AlRhO3 (R3c) / r²SCAN / total magnetic moment per atom: 0.00 μB/atom
Ag3Ge3P6Sn2 (No. 217) / r2SCANh / total magnetic moment per atom: 0.00 μB/atom
Bi2Pt3S2 (No. 199) / r²SCAN / total magnetic moment per atom: 0.00 μB/atom
CdInPSe (R3m) / r²SCAN / total magnetic moment per atom: 0.00 μB/atom
O6Sn3W (No. 15) / HSE / total magnetic moment per atom: 0.00 μB/atom
Be3Co4Ti (No. 123) / GGA-PBEsol / total magnetic moment per atom: 0.00 μB/atom
Ga3HSc (No. 221) / r²SCAN / total magnetic moment per atom: 0.00 μB/atom
Cu7Ge8MgO24 (No. 10) / r²SCAN / total magnetic moment per atom: 0.00 μB/atom
CSc2 (No. 164) / r²SCAN / total magnetic moment per atom: 0.00 μB/atom
CuLiTe (No. 120) / r²SCAN / total magnetic moment per atom: 0.00 μB/atom
HLuO (No. 216) / r²SCAN / total magnetic moment per atom: 0.00 μB/atom
MgO2 (I4/mcm) / r²SCAN / total magnetic moment per atom: 0.00 μB/atom
O3Sn5Ti (No. 4) / r²SCAN / total magnetic moment per atom: 0.00 μB/atom
Li3Zr8N12 (Cmmm) / r²SCAN / total magnetic moment per atom: 0.00 μB/atom
AlSb (F-43m) / HSE06+D3 / total magnetic moment per atom: 0.00 μB/atom
YAg2Zn2V3O12 (I41/acd) / r²SCAN / total magnetic moment per atom: 0.00 μB/atom
AgIn2NaSe4 (No. 13) / r2SCAN+rVV10 / total magnetic moment per atom: 0.00 μB/atom
LaNiH4 (Cmcm) / r²SCAN / total magnetic moment per atom: 0.00 μB/atom
O4Sr2Ta (No. 139) / r²SCAN / total magnetic moment per atom: 0.00 μB/atom
ZrRuZnSn (F-43m) / r2SCAN+rVV10 / total magnetic moment per atom: 0.00 μB/atom
Ca9Mg2Si2Te7 (No. 139) / HSE / total magnetic moment per atom: 0.00 μB/atom
Au3NbTe4 (No. 215) / r2SCAN+rVV10 / total magnetic moment per atom: 0.00 μB/atom
AgAlF5OTl (No. 74) / r2SCAN+rVV10 / total magnetic moment per atom: 0.00 μB/atom
BLiN4Si2 (No. 31) / r²SCAN / total magnetic moment per atom: 0.00 μB/atom
AlGe3Ti2 (No. 38) / r²SCAN / total magnetic moment per atom: 0.00 μB/atom
Ag2SeSiTe2 (No. 36) / r2SCAN+rVV10 / total magnetic moment per atom: 0.00 μB/atom
La16Al15SbO48 (R3) / r²SCAN / total magnetic moment per atom: 0.00 μB/atom
LaSi2Zn2 (No. 139) / r²SCAN / total magnetic moment per atom: 0.00 μB/atom
InS3Y4 (No. 221) / r²SCAN / total magnetic moment per atom: 0.00 μB/atom
InS3Sb (No. 166) / r2SCAN+rVV10 / total magnetic moment per atom: 0.00 μB/atom
Bi2MnO6Ti (No. 4) / r2SCAN+U / total magnetic moment per atom: 0.00 μB/atom
Dy9S8F11 (P63/mmc) / r2SCAN+rVV10 (remark: 4f moments left out) / total magnetic moment per atom: 0.00 μB/atom